We ran r²SCAN on O at the coincidence interface of Rh(111) with O-terminated α-quartz SiO2(0001) (1 solute per 0.81 nm², 13:4 surface unit cell match, twist angle 13.9°, SiO₂ strain -1.5% and -1.5%) (remark: this method missed its lab check; an idealized interface, with no sites tried inside the SiO2; the host has moments that may be an artifact; the fracture surfaces are metastable; the bare oxygen-rich face may have a lower form) and found that its Δ(2γ_int) per solute atom in the Rice-Wang model, solute on the Rh fracture surface (negative = embrittling) is -1.13 eV and its solute-induced change in work of separation, with the solute on the Rh side after fracture is -0.22 J m⁻². When the Ag_Hf defect in monoclinic hafnium oxide [No. 14] (total magnetization (μB): 1 for q = -2, 0 for q = -3) is calculated with HSE06 (remark: such barriers missed their lab check, and real ones can be far lower), the classical electron capture barrier at charge -2 from the configuration coordinate diagram is 0.54 eV and the ΔE_b for e⁻ capture (Marcus), initial charge state -2 is 0.50 eV. When CH₂N(ads) on Mo(110) is calculated with rev-vdW-DF2, the d_min(C–Mo), adsorbate C to surface Mo is 2.27 angstrom, the d_min(N–Mo), adsorbate N to surface Mo is 2.04 angstrom, the longest C-H bond length in the adsorbate is 1.10 angstrom and the intra-adsorbate C–N bond length is 1.38 angstrom. We ran HSE06 ΔSCF on r²SCAN+rVV10 geometries on an Al atom (bonded to H and 3 Cl) of intact adsorbed AlCl3 on H–Si(100)(2×1) with one Si–H bond per dimer atom (adsorbate coverage of 0.85 per nm²) (remark: not checked against measurements) and found that its Al 2p3/2 CLS relative to Al coordinated to 3 Cl in an isolated AlCl₃ molecule is -2.79 eV.